Calculated properties

According to PBEsol, o-Hf0.25Zr0.75O2 (Pca2₁, polar) with 6.25% of O sites vacant and uncompensated (unstressed, one Zr24Hf8O60 special quasi-random structure, single-domain, long axis labelled 1, positive 3 along the polarization relative to the fluorite parent phase) (remark: not checked against measurements) has an elastic constant C44 of 80 GPa, an elastic constant C55 of 86 GPa and an elastic constant C66 of 121 GPa.
At the HSE06 on r2SCAN geometries level, an O atom (bonded to 1 Ga and 3 Zn; to 4 Zn without the defect; 2.51 Å from the defect) at an O vacancy holding one H (charge -1; as H on metal; the missing O was bonded to 4 Zn; nearest metals Zn at 1.8 Å, Zn at 1.8 Å, Zn at 2.2 Å, Zn at 2.7 Å and Zn at 3.3 Å) in gallium zinc oxide (amorphous, 1 Ga per 5 Zn) (remark: such values missed their lab check; a learned potential made the glass; metals trap two of the electrons, and in HSE06 such forms are almost never as stable as charge +1) shows a quadrupole coupling C_Q of ¹⁷O of -2.48 MHz.
According to r²SCAN, Ru_Si in zinc-blende Si0.5Ge0.5 (alloy with ordered site occupancies, energetically preferred defect structure taken separately for each charge) (remark: the same atoms are lower as another defect; one charge would lose its carrier to a band; not checked against measurements) has a transition level above valence band (0/-1) of 0.92 eV, a pressure coefficient of the transition level's height above the valence band (0/-1) of 4 meV/GPa and a pressure coefficient of the transition level's depth below the conduction band (0/-1) of -21 meV/GPa.
According to r2SCAN+rVV10, a vacuum-separated HfO2 (101) slab containing 6 cation planes and constructed from the tetragonal structure (space group P42/nmc) (indexed on a 3.6 × 3.6 × 5.2 Å cell, bare, doped with 1 Nb for Hf and 1 N for O per 45 Å² cell, dopants in the second cation layer) (remark: not checked against measurements; the doped film is only metastable; the k-mesh can miss a band edge) has an ionisation energy (face near the dopants) of 7.16 eV, an ionisation energy (far face) of 7.15 eV, an electron affinity (face near the dopants) of 3.61 eV, an electron affinity (far face) of 3.61 eV and a calculated band gap (counting any surface states) of 3.54 eV.
At the r2SCAN+rVV10//rev-vdW-DF2 level, C6H6 adsorbed on the Mo(110) surface (remark: the same calculation in rev-vdW-DF2 missed its lab check) shows an adsorption energy (negative if bound) of -2.80 eV and a formation energy (against CH4(g) and H2(g)) of 4.47 eV.
At the CCSD(T)//PBE0-D3(BJ) level, the gas-phase reaction Zr(NMe2)3(dmae) → Zr(NMe2)3 + dmae (dmae: 2-dimethylaminoethoxo) (remark: not checked against measurements) shows a bond dissociation enthalpy at 298 K of 530.1 kJ/mol.
At the r2SCAN+rVV10 with HSE06 band edges level, interstitial Co in zinc-blende InP (F-43m) (remark: a lower state may be missing; a charge may not be stable) shows a zero phonon line (electron capture at charge +2) of 1.18 eV.
At the DD-RSH-CAM level, H on N's site in wurtzite GaN (P63mc) shows a highest stable charge of 2 e and a lowest stable charge of 0.00 e.
According to scalar-relativistic MP2, a two-atom system of uncharged Y and La in free space (energies in the center-of-mass system, collision at zero impact parameter, lowest state found) (remark: not checked against measurements) has a distance of closest approach (at 1000 eV) of 0.706 Å and a distance of closest approach (at 3000 eV) of 0.504 Å.
At the ωB97M-V//PBE0-D3(BJ) level, the gas-phase reaction CoCp(CO)(PH3) → CoCp(PH3) + CO (remark: this method missed its lab check; unsure, as CCSD(T) disagrees) shows a bond dissociation enthalpy at 298 K of 104.6 kJ/mol, a Gibbs energy of reaction at 298 K and 1 bar of 53 kJ/mol, a Gibbs energy of reaction at 500 K and 1 bar of 18 kJ/mol and a Gibbs energy of reaction at 700 K and 1 bar of -17 kJ/mol.
According to r2SCAN+rVV10, HfCl4 adsorbed on the Ir(111)(2×2)-O surface with O in fcc hollows at 1/4 ML (molecular adsorption, coverage 0.98 nm⁻²) (remark: not checked against measurements) has an adsorption energy (negative if bound) of -2.52 eV.
At the RPBE on r2SCAN+rVV10 geometries level, ferroelectric t-BaTiO3(001) (P4mm) between (001)-oriented platinum plates with no voltage across them (abrupt interfaces, fcc Pt metal strained to match a single-domain, TiO2-terminated film of 17 cation planes, biaxial film strain -1%) (remark: not checked against measurements; sensitive to the k-mesh; carriers spilled into the film in r2SCAN+rVV10, so barriers and fields reflect a pinned band edge, not the interface) shows an out-of-plane electric field in the film (negative if it opposes the polarization) of -2.1 MV/cm.
At the PBEsol level, O replacing N in the TiN(001) / a-Ta2O5 / TiN(001) stack with 5.2 O atoms per nm² in excess (outermost electrode layer at interface 1, site coordinated by 5 Ti, 8.6×10¹³ cm⁻²) (remark: one site in one model) shows a Bader charge of the O atom of -1.30 e.
According to HSE06, P_Hf in hafnon (HfSiO4) has a distance from the P atom to its nearest neighbour, O (charge -3) of 1.80 Å and a displacement of the P atom from the lattice site (charge -3) of 0.57 Å.
At the r²SCAN level, Pb on Zn's site in Zn2SnO4 (P4122) (on the 4c site with 4 O neighbours at a mean 1.99 Å) shows a unpaired electrons (charge +2) of 0.0, a unpaired electrons (charge +1) of 1, a unpaired electrons (charge 0) of 0.0 and a local moment on the Pb atom (charge +1, in its PAW sphere) of 0.19 μB.
According to r2SCAN+rVV10, atomic H on beta-Si3N4(0001) with 6.0 NH2/nm² and 6.0 NH/nm² (coverage of 0.67 × 10¹⁴ cm⁻²) (remark: a self-trapped state could be lower) has a net Bader charge on the adsorbate of 0.28 e, a vacuum level shift on adsorption of 1.46 eV and a magnitude of the adsorbate's Hirshfeld spin moment of 0.11 μB.
According to rev-vdW-DF2, Al(dmap) adsorbed on Al-terminated θ-CuAl2(001) precovered with 2.7 dmap per nm² (1.83 nm² cell, dmap: 1-dimethylamino-2-propoxide) (remark: the surface itself rearranges; the search may have missed a lower arrangement of the layer) has a longest C-C bond length within the adsorbate of 1.53 Å, a Al-O bond length within the adsorbate of 1.77 Å, a C-O bond length within the adsorbate of 1.41 Å, a Al-N bond length within the adsorbate of 2.30 Å and a longest C-N bond length within the adsorbate of 1.48 Å.
According to HSE06, a vacancy of N next to interstitial H in wurtzite AlN (P63mc) (charge -1, spin 1/2, about C1 symmetry, nucleus: N with 4 Al at 1.87 to 1.92 Å, 4.8 Å from the atom with the most spin) has an isotropic ¹⁴N hyperfine coupling a of 23.1 MHz, an axial ¹⁴N hyperfine coupling b (A∥ = a + 2b) of 1.95 MHz, a quadrupole coupling eQVzz/h of ¹⁴N of -0.14 MHz, a field-gradient asymmetry η of 0.76, a net spin on the atom (in its Voronoi cell) of 0.048 electrons and a net s spin on the atom (in its PAW sphere) of 0.008 electrons.
According to B2GP-PLYP-D3(BJ)//ωB97X-D3(BJ), gaseous LaF2 (name: lanthanum difluoride) has a vertical ionization energy of 5.83 eV.
According to PBEsol ΔSCF on r2SCAN geometries, F_O in quartz (SiO2) (#154) (charge -1, atom: Si with 3 O at 1.67 to 1.74 Å, 1 F at 1.72 Å and 1 Si at 2.41 Å, 1.2 Å from the defect) (remark: such values missed their lab check; the frozen core may make Si's shifts 10 to 20% too large) has a core-level Si 2p binding-energy shift (relative to the perfect crystal) of -1.84 eV.
According to r2SCAN+rVV10, the reaction SiMe2(NMe2)2 → SiMe2(NMe2)* + NMe2* (dissociative adsorption) on clean (0001) facet of α-phase Al2O3 (in-plane supercell area 1.37 nm²) has a Bader charge of the reacting O atom at the transition state of -1.67 e, a Bader charge of the reacting Al atom at the transition state of 2.56 e, a Bader charge of the reacting Si atom at the transition state of 2.95 e and a Bader charge of the reacting N atom at the transition state of -1.54 e.
According to r2SCAN with HSE06 band edges, Si_F in rutile MgF2 (remark: the host's gap may be too narrow) has a transition level above valence band (+1/0) of 7.07 eV, a transition level below conduction band (+1/0) of 2.40 eV, a transition level above valence band (0/-1) of 7.73 eV, a transition level below conduction band (0/-1) of 1.74 eV, a transition level above valence band (-1/-2) of 8.37 eV and a transition level below conduction band (-1/-2) of 1.10 eV.
At the PBEsol (partly with r2SCAN force constants) + T-matrix and Boltzmann transport level, Ti on C's site in 3C-SiC (F-43m) (charge +2, Ti relaxed off the site, like an interstitial beside a vacancy, no free-carrier scattering, 1e20 defects/cm³) (remark: the same calculation in r2SCAN missed its lab check on dopants that give free carriers; the defect's scattering is probably a little low; may not be converged in the phonon mesh; from a small supercell, whose images affect the defect strongly) shows a reduction of the lattice thermal conductivity at 300 K of 65 % and an added thermal resistivity at 300 K of 3.8 m K/kW.
According to r2SCAN+rVV10//rev-vdW-DF2, ring fragment cyclo[C(CHCH3)CHCHCHCH] adsorbed on the Al-terminated RuAl(100) facet (remark: the same calculation in rev-vdW-DF2 missed its lab check on binding energies) has a harmonic free energy of adsorption at 10 Pa (200 °C) of -1.22 eV, a harmonic free energy of adsorption at 10 Pa (300 °C) of -0.93 eV and a harmonic free energy of adsorption at 10 Pa (400 °C) of -0.64 eV.